DFT results

## Sc3Bi2Se (Immm)
DFT-r2SCAN results
mean density of states in a window of roughly ±0.2 eV centred on E_F: 0.415 states/eV per atom

## orthorhombic Zr-Rh-Ni-Cu compound ZrRhNiCu (#47)
OFR2 results
mean density of states in a window of roughly ±0.2 eV centred on E_F: 0.321 states/eV per atom
average v_F: 2.857 10⁵ m/s

## orthorhombic Hf-Ag-Ni-Cu compound HfAgNiCu (#47), fixed HfRhNiCu cell
MS-PBEl results
mean density of states in a window of roughly ±0.2 eV centred on E_F: 1.106 states/eV per atom
average v_F: 2.734 10⁵ m/s
highest spin moment of any atom: 0.000 Bohr magnetons

## tetragonal nickel monosilicide (NiSi) (#129), fixed PdSi cell
DFT-PBEsol results
mean density of states in a window of roughly ±0.2 eV centred on E_F: 0.398 states/eV per atom
average v_F: 5.077 10⁵ m/s

## PtMoTe4 (P-6m2)
DFT-r2SCAN results
mean density of states in a window of roughly ±0.2 eV centred on E_F: 0.438 states/eV per atom

## Zr6Sn2O (Fm-3m)
DFT-r2SCAN results
mean density of states in a window of roughly ±0.2 eV centred on E_F: 1.029 states/eV per atom

## epsilon-dititanium nitride (#136), -3% biaxial strain parallel to (110)
r²SCAN-L results
mean density of states in a window of roughly ±0.2 eV centred on E_F: 0.467 states/eV per atom
elastic strain energy: 36.52 meV/atom
mean in-plane normal stress in the tension-positive convention: -16.56 GPa

## Sc2ZrZn (P4/mmm)
rev-vdW-DF2 results
mean density of states in a window of roughly ±0.2 eV centred on E_F: 1.054 states/eV per atom

## monoclinic Hf3S4Te2 (#12), +1% biaxial strain parallel to (100)
DFT (LDA) results
mean density of states in a window of roughly ±0.2 eV centred on E_F: 0.158 states/eV per atom

## Tl2BaPtO4 (I-4m2)
AM05 results
mean density of states in a window of roughly ±0.2 eV centred on E_F: 1.183 states/eV per atom

## tetragonal La-Cu-Zn compound LaCu4Zn2 (#139)
AM05 results
mean density of states in a window of roughly ±0.2 eV centred on E_F: 0.425 states/eV per atom

## tetragonal neodymium cobalt silicide (NdCoSi3) (#107)
DFT-PBEsol results
mean density of states in a window of roughly ±0.2 eV centred on E_F: 1.152 states/eV per atom
spin polarisation of the electronic states near the Fermi level: 71.79 %
highest spin moment of any atom: 3.096 Bohr magnetons